w-aluminum nitride, Y–B complex (YAl–BAl), charge +1, spin 1/2, about Cs symmetry, nucleus: Al with 4 N at 1.87 to 1.89 Å, 4.61 Å from the atom with the most spin, mean of 2 alike by DD-PBE0 on HSE06 geometries (remark: the isotropic part lacks core polarization) → isotropic component of the aluminum-27 hyperfine interaction 3.44 MHz, axial part b of the aluminum-27 hyperfine interaction (A∥ = A_iso + 2b) 1.18 MHz